Calculated properties

| Formula | Space group | Theory | Calculated E_gap [eV] |
|---|---|---|---|
| tetragonal LiIrSb | P4/nmm | DFT-r2SCAN | 0.00 |
| rhombohedral Li7N2At | R3m | DFT-r2SCAN | 1.95 |
| monoclinic Cu3In2(PO4)4 | P2_1/c | DFT-HSE06 | 3.74 |
| tetragonal NiPdCuAu | I-4m2 | DFT-HSE06 | 0.00 |
| Mg3In2S6 | R3 | DFT-HSE06 | 2.69 |
| orthorhombic FrTlCuF6 | Imma | DFT-r2SCAN | 0.74 |
| Ba2Ti6O11N2 | Cm | DFT-HSE06 | 3.08 |
| orthorhombic Y2Ni4Zn5 | Fmmm | DFT-r2SCAN | 0.00 |